## zinc-blende-type AlN alloyed with Cr at a cation fraction of 16.7%, zero pressure, one Al40Cr8N48 SQS
r2SCAN+rVV10 results
remark: not checked against measurements
energy relative to the wurtzite phase: 25.6 meV per formula unit

## gallium nitride, rhodium on the gallium site
DFT (r2SCAN) results
Bader charge of the Rh atom in charge state +2: 1.21 e
Bader charge of the Rh atom in charge state +1: 1.07 e
Bader charge of the Rh atom in charge state 0: 0.91 e
Bader charge of the Rh atom in charge state -1: 0.72 e

## OH-functionalized amorphous SiO2 at 4.1 OH/nm², etch step (*O)2SiF2 + H2(g) → (*O)SiHF2 + *OH (H2 breaking the Si-O back bond; once the site has reacted with 1 HF), attack on the 1.61 Å bond of the Si with pre-reaction bonds to F (1.57, 1.58 Å) and O (1.60, 1.61 Å), in a cell of 1.45 nm²
transition-state theory on HSE06-D3(BJ)//r2SCAN+rVV10 results
remark: r2SCAN+rVV10 missed its lab check on barriers; one patch of a glass that a learned potential made; one site of one small amorphous model; the surface is metastable, as it has a lower form
log10 of the forward rate per vacant site (s⁻¹) from the gas at a reactant partial pressure of 1 Torr and 25 °C: -35.7
log10 of the forward rate per vacant site (s⁻¹) from the gas at a reactant partial pressure of 1 Torr and 250 °C: -18.7
log10 of the forward rate per vacant site (s⁻¹) from the gas at a reactant partial pressure of 1 Torr and 600 °C: -9.6

## gas-phase dissociative ionization e⁻ + nBuSH → CH3CH2CH2CH2S + H⁺ + 2 e⁻, parent molecule: 1-butanethiol
CCSD(T)//ωB97X-D3(BJ) results
remark: not checked against measurements
thermochemical reaction threshold ΔE(0 K): 17.27 eV

## Ru(0001) with a quarter monolayer of atomic oxygen adsorbed at hcp hollows in a (2×2) arrangement, O atom (bonded to H and C; donating an H bond to O) of intact adsorbed CF3COOH, surface coverage 0.99 nm⁻²
r2SCAN ΔSCF on r2SCAN+rVV10 geometries results
remark: its lab check passed, but had no case like this
binding energy of the O 1s photoemission line (zero at the Fermi level, calibrated using one measured line): 533.27 eV

## fluorinated (110)-oriented rutile SnO2 with a surface fluorine concentration of 9.3 atoms nm⁻², reaction Sn* + F* + CH3OH(g) → Sn(OCH3)* + HF(g) at a top Sn atom (originally bonded to 5 O and 1 F), 1.29 nm^2 surface supercell
rev-vdW-DF2//r2SCAN+rVV10 results
remark: not checked against measurements; a state may be metastable; its electronic state is in doubt; sensitive to the slab's thickness
reaction energy of the ligand's uptake: 0.15 eV

## Ca-doped rutile TiO2 with 1 Ca replacing Ti and 2 interstitial H per 8 formula units, most stable configuration found, fully relaxed cell, monoclinic Cm, parent rutile axes with a ≤ b, monodomain, constant strain, T = 0 K
r2SCAN+rVV10 with PBEsol's Born charges and ε∞ results
remark: this method missed its lab check; undoped rutile TiO2 comes out much too soft
lowest eigenvalue of ε(0): 27.8
intermediate principal component of the diagonalized static dielectric tensor: 47.0
highest principal value of the static permittivity tensor: 101

## NO adsorbed on hydroxylated monoclinic HfO2(-111), with 2.3 terminal OH and 2.3 bridging OH per nm², coverage 0.76 per nm², intact
HSE06-D3//r2SCAN+rVV10 results
remark: not checked against measurements
E_ads (negative for stable adsorption): -0.44 eV

## OH-covered bixbyite-type Y2O3(111) with 3.1 nm⁻² bridge-bonded OH, after one-for-one Cl-for-OH exchange of 3.1 OH nm⁻², removal of one surface atom as YCl3(g), 1.94 nm^2 surface supercell
r2SCAN+rVV10 results
remark: not checked against measurements; an upper bound
lowest removal energy found among the sites, with any ligands supplied by the surface: 8.80 eV

## cubic carbon (Fd-3m, no. 227), selenium on a lattice site, lowest-energy configuration for each charge state
DFT (r2SCAN) results
trap level Et − Ev (1+/0): 3.26 eV
pressure dependence of the (+1/0) level above EV, d(ET − EV)/dP: 6 meV/GPa
pressure coefficient of the depth of the (+1/0) charge transition level below the conduction band edge: -1 meV/GPa

## Pca2₁ HfO2 with Ce on 6.25% of cation sites, the dopants filling neighbouring cation planes one after another along b, homogeneous switching via polar/spacer layer exchange, stress-free Hf30Ce2O64 cell
DFT (r2SCAN) results
remark: the same calculation in r2SCAN+rVV10 missed its lab check; another path to the same state is lower; real films switch at far lower fields
theoretical intrinsic coercivity from the steepest slope of the polarization-reversal path, forward: 15.6 MV/cm
backward-switching intrinsic Ec, from the steepest gradient of the energy–polarization path: 15.6 MV/cm

## monoclinic IGZO (P2/m, no. 10), vacancy–tin complex (Va_Zn–Sn_Ga), Ga and Zn ordered in rows, charge 0, spin 1/2, about C1 symmetry, nucleus: Ga with 5 O at 1.86 to 2.18 Å, 4.46 Å from the atom with the most spin
r2SCAN on HSE06 geometries results
remark: this charge is never the stable one; the isotropic part lacks core polarization; in a test radical the isotropic part was over 25% off the all-electron value
⁶⁹Ga isotropic hyperfine coupling: -9.30 MHz
anisotropic part (A∥ − a_iso)/2 of the ⁶⁹Ga hyperfine interaction: 0.33 MHz

## gaseous Ru(NH2)⁺, quintet, cation of: amidoruthenium
r2SCAN-D4//ωB97X-D3(BJ) results
remark: the singlet is spin-contaminated, so the true gap may differ much
relative electronic energy of the singlet (quintet = 0): 0.54 eV

## Si4O5N2 on (001) silicon, Si dangling bond (backed by three Si, a model of the Pb1 centre) near the interface, 1.0 Å into the Si from interface 2, total charge 0, reaction: Si-H → bare Si + H in a nearby bond
r2SCAN + harmonic transition-state theory results
remark: one path at one site in one model; only H's modes are counted; no tunnelling; the same calculation in HSE06 missed its lab check
hydrogen-to-deuterium isotope effect on the forward reaction rate at 125 °C: 2.0
hydrogen-to-deuterium isotope effect on the forward reaction rate at 400 °C: 1.7

## baddeleyite (zirconia), silicon–carbon complex (Si_Zr–C_O), charge -2, on the O site with 4 Zr at 2.15 to 2.27 Å, atom: Zr with 6 O at 2.13 to 2.27 Å and 1 C at 2.25 Å, 2.3 Å from the defect
r2SCAN ΔSCF results
remark: such values missed their lab check, which had only other elements
Zr 3d core-level shift (CLS) referenced to the ideal bulk crystal: -1.24 eV
initial-state contribution to the Zr 3d core-level shift relative to the perfect crystal: -0.92 eV
final-state term of the Zr 3d CLS (referenced to the defect-free bulk): -0.32 eV

## perovskite (SrTiO3)_8 containing 7 substitutional Sn at Ti positions, one SQS realization, zero-stress geometry, s.g. P-1
r2SCAN+rVV10 results
remark: not checked against measurements
maximum atomic displacement of O relative to its ideal position: 0.44 Å

## decomposition of surface-bound CN into carbon and N adatoms on Ir(211)
optB88-vdW//rev-vdW-DF2 results
remark: the same calculation in rev-vdW-DF2 missed its lab check
forward barrier Ea,fwd, referenced to the adsorbed reactant: 1.16 eV

## glassy Ga2O3, Ga atom (bonded to 5 O; 3.72 Å from the defect) at interstitial H (charge -1; as a hydroxyl; nearest metals Ga at 2.4 Å, Ga at 2.6 Å, Ga at 2.7 Å, Ga at 2.8 Å and Ga at 2.9 Å)
DFT (r2SCAN) results
remark: such values missed their lab check; a learned potential made the glass; metals trap two of the electrons, and in HSE06 such forms are almost never as stable as charge +1; includes a lasting rearrangement of the glass
⁷¹Ga NMR quadrupolar coupling parameter C_Q: 8.9 MHz
EFG asymmetry parameter η: 0.72

## silicon, zinc–arsenic complex (Zn_Si–As_Si), charge 0, spin 1/2, about Cs symmetry, nucleus: Si with 4 Si at 2.35 to 2.36 Å, 3.81 Å from the atom with the most spin, mean of 2 alike, the lower in isotropic coupling's size of 2 such
r2SCAN on HSE06 geometries results
Voronoi atomic spin population ρ: 0.016 electrons

## F on O's site in amorphous Ga-Zn oxide (Ga:Zn = 1:2), at an O site originally bonded to Zn at 1.90 Å, Zn at 1.92 Å, Zn at 1.95 Å, Zn at 2.04 Å
HSE06 (relaxed in HSE06) results
remark: a learned potential made the glass; not checked against measurements; one site in one model
incorporation energy of ½F2 into the O vacancy (initial charge 0, final charge +1, Fermi energy at the CBM, negative if exothermic): -3.79 eV
incorporation energy of ½F2 into the O vacancy (initial charge +2, final charge +1, Fermi energy at the CBM, negative if exothermic): -4.61 eV

## 4H-silicon carbide, lead on the carbon site, Wyckoff 2b site, 4-fold coordinated by Si, mean neighbour distance 1.88 Å
hybrid DFT (HSE06) results
remark: a charge may not be stable
most positive thermodynamically stable charge state: 3 e

## HfMoSi (Pnma), r2SCAN structure, axes b < a < c
r2SCAN + spin-orbit coupling results
ballistic conductance per unit area across the (111) plane: 0.312 ×10¹⁵ S/m²

## brookite TiO2 with 1 Ca for Ti and 1 O vacancy in 8 formula units, lowest arrangement found, stress-free
HSE06 on r2SCAN+rVV10 geometries results
remark: the same calculation in r2SCAN+rVV10 missed its lab check; the brookite cell is partly reconstructed; these methods wrongly put other TiO2 phases below rutile; the brookite cell's phonons weren't tested
E − E_rutile: -61.8 meV per formula unit

## atomic hydrogen adsorbed as a layer on Rh(211), cell cross-section 1.07 nm^2
rev-vdW-DF2 results
φ (coverage 0.9 nm⁻²): 5.25 eV
layer-averaged Bader charge of the adsorbates at a surface density of 0.9 nm⁻²: -0.18 e
φ (coverage 5.6 nm⁻²): 5.74 eV
layer-averaged Bader charge of the adsorbates at a surface density of 5.6 nm⁻²: -0.15 e
φ (coverage 9.4 nm⁻²): 5.71 eV
layer-averaged Bader charge of the adsorbates at a surface density of 9.4 nm⁻²: -0.14 e